compound & case & functional & remark & electronic reaction energy [eV] & reaction free energy with each gas at 1 bar (200 °C) [eV] & reaction free energy with each gas at 1 bar (300 °C) [eV] & reaction free energy with each gas at 1 bar (400 °C) [eV] \\
\hline
reaction Ru(hfac)2(CO)2(g) + 2 AlH3(N(CH3)3)(g) → Ru(s) + 2 AlH2(hfac)(g) + 2 N(CH3)3(g) + 2 CO(g) + H2(g) & hfac: hexafluoroacetylacetonate & optB88-vdW//rev-vdW-DF2 & this method missed its lab check, putting depositions too far uphill & 0.16 & -3.08 & -3.70 & -4.31 \\
reaction Cu(hfac)2(g) + CH3CH(CH3)OH(g) → Cu(s) + 2 Hhfac(g) + CH3C(CH3)O(g) & Hhfac: hexafluoroacetylacetone (enol), hfac: hexafluoroacetylacetonate & r2SCAN+rVV10//rev-vdW-DF2 & this method missed its lab check, putting depositions too far uphill & 0.07 & -1.01 & -1.21 & -1.41 \\
reaction Rh(cod)Cp(g) + 5/4 CH3OH(g) → Rh(s) + 13/8 cod(g) + 5/4 HCHO(g) & cod: 1,5-cyclooctadiene & rev-vdW-DF2 & this method missed its lab check, putting depositions too far uphill & 0.83 & 0.23 & 0.12 & 0.01 \\
reaction NiCp(NO)(g) + 5 NH3(g) → Ni(s) + 5 HCN(g) + 15/2 H2(g) + NO(g) & - & optB88-vdW//rev-vdW-DF2 & this method missed its lab check, putting depositions too far uphill & 10.46 & 3.80 & 2.79 & 1.75 \\